DFT results

r2SCAN+U gives MnSn(BO3)2 [R-3, No. 148] a sizes of spin moments (with spin-orbit coupling, Mn) of 4.33 μB.
HSE predicts that Cl on O's site next to Cl on O's site in alpha-Al2O3 [R-3c] (remark: the host may rearrange around Cl_O(-1)) has a binding energy (positive if they attract) (Fermi level at the conduction band's bottom) of 0.90 eV.